Q: What does PBE+U give for tetragonal V₂MnNa₂O₇ [#113]?
A: The formation energy per atom is -2.32 eV/atom.

Q: What does r2SCAN give for cadmium telluride (fixed HgTe cell)?
A: The G_Hill is 14.16 GPa, the modulus of elasticity (Hill average) is 37.88 GPa, the C11 is 50.34 GPa, the C12 is 33.29 GPa and the C44 is 19.88 GPa.
Measurements on unstrained CdTe (F-43m) find a shear modulus of 14.2 GPa and a Young's modulus of 36.5 GPa (polycrystal, 298 K, hot-pressed Irtran). Measurements on unstrained CdTe (cubic, F-43m) find a C11 of 53.5 GPa, a C12 of 36.5 GPa (single crystal, 300 K, ultrasonic or resonance frequency) and a C44 of 19.9 GPa (single crystal).

Task: estimate the SevenNet-l3i5 (machine-learned potential) result for Zn2AsF [R3m] (remark: without LO-TO splitting).
Answer: highest-frequency Γ mode without LO–TO splitting 305 cm^-1

Q: What does PBE give for GaAl2N3 [Cm] (Cm order with 39% unlike pairs)?
A: The density ρ is 4.164 g/cc, the average distance from each atom to its closest neighbor is 1.912 Å, the cell length a is 11.57 Å, the unit-cell parameter b is 3.159 Å, the c is 7.479 Å and the β (conventional cell) is 104.8 °.

Task: estimate the PBE result for monoclinic Ni₃PtSi₄ [#6] (sheared by +3.38% between the [100] and [010] axes).
Answer: calculated band gap 0.00 eV

Q: What does r2SCAN+rVV10 give for orthorhombic HfGeTa₂O₈ [#25]?
A: The reciprocal of the direction-averaged inverse hole effective mass is 1.845 m_e.

Q: What does r2SCAN give for orthorhombic Ga₂ZrSc [#47] (-2% equibiaxial strain in (001))?
A: The N(E) within ~0.2 eV of EF is 0.745 states/eV per atom and the ⟨vF⟩ is 3.781 10⁵ m/s.

Q: What does RPBE give for trigonal BeCd₃S₂Se₂ [#156] (remark: doubtful; without LO-TO splitting)?
A: The highest-frequency Γ mode without LO–TO splitting is 641 cm^-1.

Task: estimate the PBE result for tetragonal V₂InAgO₆ [#123] (pressure: 4 GPa) (remark: doubtful).
Answer: magnetic moment per atom 0.06 μB/atom

Q: What does PBEsol give for orthorhombic AsSbSeTe₂ [#44]?
A: The formation energy per atom is 0.04 eV/atom.

Q: What does vdW-DF2 give for orthorhombic selenium [#51] (+2.4% equibiaxial strain in (100))?
A: The N(E) within ~0.2 eV of EF is 0.689 states/eV per atom, the elastic strain energy is 5.981 meV/atom and the mean in-plane normal stress in the tension-positive convention is 1.505 GPa.

Task: estimate the PET-OMat-S (machine-learned potential) result for orthorhombic SnCdRb₂IBr₅ [#47] (remark: without LO-TO splitting).
Answer: highest-frequency Γ mode without LO–TO splitting 141 cm^-1

Task: estimate the PBEsol+D3 result for zinc-blende BP [F-43m].
Answer: calculated band gap 1.14 eV
As measured, it has a band gap of 2.1 eV.

Task: estimate the PBE result for trigonal GaScYN₃ [#156].
Answer: C33 357.7 GPa and C44 68.02 GPa

Q: What does LDA give for rhombohedral AlZn₆Sb [#166]?
A: The calculated band gap is 0.00 eV.

Task: estimate the TPSS result for hexagonal hafnium nitride [#186].
Answer: N(E) within ~0.2 eV of EF 0.706 states/eV per atom and ⟨vF⟩ 3.741 10⁵ m/s